Calculated properties

orthorhombic Sr7CaSb2As2 [Immm] (two dopants in close proximity) was studied in r2SCAN meta-GGA, where its minimum distance between the two calcium atoms equals 3.551 Å.